Simulation summary

non-crystalline InGaZnO$_{4}$ formed by cooling at 270 kelvin per picosecond, Ga atom (bonded to 4 O; 3.93 Å from the defect) at interstitial H (charge -1; as a hydroxyl; nearest metals Ga at 2.5 Å, Ga at 2.6 Å, Zn at 2.6 Å, Ga at 2.8 Å and Zn at 2.9 Å) by DFT-r2SCAN (remark: not checked against measurements; a learned potential made the glass; it may ionize in a larger cell; metals trap two of the electrons, and in HSE06 such forms are almost never as stable as charge +1; without the cell's charged background, about 0.2 eV higher per unit of positive charge; with the core hole its sign may differ) -> initial-state Ga 1s binding-energy shift (relative to its element's mean in the defect-free film) 0.37 eV, initial-state Ga 1s binding-energy shift (relative to the same atom without the defect) 0.09 eV